formula, space group, system, method, result
InTe, C2/m, "neutral Te vacancy (V_Te) (site 2 of 3), 36-atom simulation cell, In-rich chemical potentials", MACE-MPA-0+D3(BJ) (machine-learned potential), defect formation enthalpy ΔH_f 1.2 eV
Y5Ge3, P63/mcm, "La substituting for Y (8-fold site), 1 in 20", r2SCAN meta-GGA, energy of substitution 0.5 eV